DFT results

Within r2SCAN+rVV10, In3AlP4 (space group P-43m) is found to have a magnetization M of 0.00 Bohr magnetons per atom.
Hf2 Se1 (space group P63/mmc) was studied in r2SCAN+rVV10, where its intermediate principal plasma energy normalized to the largest equals 1, its solar absorptance of a flat surface equals 55 %, its luminous transmittance in daylight (10 nm film) equals 24 %, its localized surface plasmon resonance quality factor −ε1/ε2 at 633 nm equals 0.00, its optical reflectance for 633 nm light equals 45 % and its variation of reflectance R with polarisation at 633 nm equals 9 points.
Within r2SCAN, for the best-conducting or the mean polarisation, C5 Nb5 Ti1 (space group C2/m) (remark: above a zero of ε1 at 0.93 eV that is too damped to count) is found to have a lowest plasmon energy for the electric field along the most conductive direction or averaged over directions of 22.80 eV.
Zr6ON (space group R32) was studied in r²SCAN, where its crystal density equals 6.61 g/cm³, its energy above the convex hull of competing phases equals 6 meV/atom, its atomization energy per atom equals 6.50 eV per atom and its D(EF) equals 0.72 per eV per atom.
Sc4C3 (space group I-43d) was studied in a photodiode's simulation (drift-diffusion, with HSE06's gap and AMSET on r2SCAN's bands), where its bandwidth (BW) as a photodiode equals 13.16 GHz, its bandwidth-efficiency product (BEP) equals 13.16 GHz, its saturation photocurrent per unit area equals 2960.7 A/cm² and its QE (λ = 670 nm) equals 100 %.
Within r2SCAN+rVV10, Ge1 N4 Sr4 (space group P-1) (without spin polarization) is found to have a ΔEf of -0.83 eV per atom.
the La1 N2 O1 Ta1(101) surface (space group Fmmm) was studied in r²SCAN, where its surface formation energy equals 1.45 J/m2.
Within r²SCAN, Ba1 Bi1 Lu1 O6 Sr1 (space group Pc) is found to have a shear modulus of 71 GPa and a Young's modulus E of 180 GPa.
the Hf8 N5(100) surface (space group P-4m2) was studied in r²SCAN, where its surface formation energy equals 1.78 J/m2.
Ag1 Ga1 Mg2 S4 (space group I-42m) was studied in HSE, where its ΔEf equals -1.11 eV per atom.
Ba1 Cu1 Lu1 S3 (space group Cmcm) was studied in r²SCAN, where its ΔEf equals -1.96 eV per atom.
Within r²SCAN, Al3 Ta4 (space group P6/mmm) is found to have an intermediate principal plasma energy normalized to the largest of 1, a solar absorptance of a flat surface of 39 %, a luminous transmittance in daylight (10 nm film) of 17 %, a localized surface plasmon resonance quality factor −ε1/ε2 at 633 nm of 0.00, an optical reflectance for 633 nm light of 53 % and a variation of reflectance R with polarisation at 633 nm of 6 points.